Simulation summary

Task: estimate the HSE06 on r²SCAN+rVV10 geometries result for wurtzite AlN alloyed with Zn and Ta at 8.33% and 4.17% of the cation sites, respectively (stress-free, one Al42Zn4Ta2N48 SQS, most favourable unconstrained ferroelectric reversal path identified in a cell of 48 f.u.).
Answer: calculated band gap (at the transition state) 3.76 eV

Q: What does r2SCAN meta-GGA give for vacancy-mediated Li diffusion in Cu (copper) in Fm-3m (substitutional on the Cu site, paired with V_Cu)?
A: The lithium Bader net charge in the minimum-energy state is 0.84 e, the μ(Li) in the lowest-energy state is 0.0 Bohr magnetons, the ground-state relaxation volume is -2.6 Å³ and the shortest Li-Cu distance in the lowest-energy state is 2.50 Å.

Q: What does transition-state theory on rev-vdW-DF2//r²SCAN+rVV10 give for the reaction N-[C2H6ClSi]* + MoCl5 → N-MoCl4* + [C2H6ClSi]Cl at a full inhibitor layer of dichlorodimethylsilane (bound by SiMe2Cl2 + H* → SiC2H6Cl* + HCl; 2.6 per nm²), less one molecule per cell, on amorphous Si3N4 with 4.3 NH2 and 4.3 NH per nm² (1.16 nm² cell, gas at 10 Pa) (remark: not checked against measurements; a structure isn't fully relaxed; from a constrained structure, not a true saddle; its edge-sharing tetrahedra may be unusually reactive; one patch of a glass that a learned potential made; the slab has a lower form; with estimated vibrations)?
A: The log10 k_fwd (k_fwd in s⁻¹, adsorbed reactant) at 400 °C is -18.9.

Task: estimate the scalar-relativistic CCSD(T) result for an isolated pair of neutral N and Os atoms (lowest electronic state found, relative to the separate atoms) (remark: not checked against measurements).
Answer: V(r = 0.2 Å) 8344.8 eV, V(r = 0.3 Å) 3333.6 eV, V(r = 0.35 Å) 2232.5 eV, V(r = 0.4 Å) 1538.2 eV, V(r = 0.45 Å) 1092.1 eV and V(r = 0.5 Å) 794.2 eV

Task: estimate the ωB97M-V//ωB97X-D3(BJ) result for the gas-phase ion-pair formation e⁻ + TMDSO → CH3SiH(O)CH3⁻ + SiHMe2⁺ + e⁻ (parent molecule: 1,1,3,3-tetramethyldisiloxane) (remark: not checked against measurements).
Answer: thermochemical reaction threshold ΔE(0 K) 9.37 eV

Task: estimate the PBE0-D3(BJ)/SMD//B3LYP-D4 with 12 explicit outer waters result for the complexation reaction [Sr(H2O)9]²⁺ + F⁻ → [SrF(H2O)7]⁺ + 2 H2O in water (remark: the same calculation in ωB97M-V/SMD missed its lab check; the method's mean absolute error on like measurements is 2.2 log units).
Answer: log10 of the complex formation constant at 25 °C 4.8

Q: What does r²SCAN+rVV10//rev-vdW-DF2 give for I elimination from cyclo[C(CH3)(SiI)CHCHCHCH]* to give cyclo[C(CH3)(Si)CHCHCHCH]* + I* on the Si-terminated (011) face of PtSi (b < a < c) (remark: the same calculation in rev-vdW-DF2 missed its lab check; the saddle has no imaginary mode on a rigid slab)?
A: The activation barrier relative to the adsorbed reactant is 0.08 eV.

Q: What does DD-RSH-CAM give for B_N in wurtzite aluminium nitride in P6_3mc?
A: The transition level ε(4+/3+) measured from the VBM is 2.03 eV, the transition level ε(4+/3+) measured down from the CBM is 4.37 eV, the transition level ε(+/0) measured from the VBM is 2.62 eV, the transition level ε(+/0) measured down from the CBM is 3.78 eV, the transition level ε(0/-) measured from the VBM is 3.49 eV and the transition level ε(0/-) measured down from the CBM is 2.91 eV.